Computed values

Within r2SCAN meta-GGA, Y5InN6 [No. 10] (ε_biax = +2.4% in the (010) plane, all other strains zero) (remark: without LO-TO splitting) is found to have a highest Γ-point phonon frequency of 549 1/cm. Within Stillinger-Weber (force field), Cd5Se4Te [No. 160] is found to have a min. optical phonon freq. at Γ (imag. as negative) of 36.93 1/cm. Within GGA-PBEsol, Ti5Rh [No. 123] is found to have a min. optical phonon freq. at Γ (imag. as negative) of 112.9 1/cm, a phonon-limited basal-plane resistivity at room temperature of 49.99 μΩ·cm, an e-ph resistivity at room temperature (I ∥ c) of 189.5 μΩ·cm, a λe-ph of 1.252 and an electronic MFP λe (T = 300 K) of 1.566 nm. In5P3As2 [No. 44] was studied in r2SCAN meta-GGA, where its hole eff. mass (directional harmonic avg.) equals 0.118 m_0, its shear modulus (VRH average) equals 32.36 GPa, its isotropic Young's modulus in the Voigt–Reuss–Hill (VRH) scheme equals 83.07 GPa, its VRH Poisson's ratio equals 0.283 and its Vickers hardness (empirical model) equals 4.887 GPa. Ba2SF2 [P-3m1] was studied in r2SCAN meta-GGA, where its mean atomic volume equals 24.9 Å³ per atom. Within sX-LDA, SrCaMgAsSb [No. 36] is found to have a calculated energy gap of 1.27 eV. Pd2Cu2InSn [No. 107] was studied in vdW-DF2, where its mean atomic volume equals 19.3 Å³ per atom. Within GGA-PBEsol, Zr4ZnGa [I422] is found to have a mean atomic volume of 19.5 Å³ per atom. Ag4CuAl5 [No. 187] was studied in EAM (force field) (remark: doubtful: it relaxed to a cell whose proportions differ from the given one's by over 8%), where its single-crystal elastic constant C44 equals 21.38 GPa, its VRH Poisson's ratio equals 0.368, its aggregate compressional wave velocity VP equals 4.830 km/s, its isotropic aggregate VS equals 2.204 km/s and its θD^el equals 291.4 K. Within rVV10, MoCl6 [No. 162] is found to have a calculated energy gap of 0.85 eV. Mo3Cr [No. 71] ((001) biaxial strain, ε = +2%) was studied in r2SCAN meta-GGA (remark: without LO-TO splitting), where its highest Γ-point phonon frequency equals 288 1/cm. WCo2Al3 [No. 123] was studied in GGA-PBEsol (remark: without LO-TO splitting), where its highest Γ-point phonon frequency equals 390 1/cm.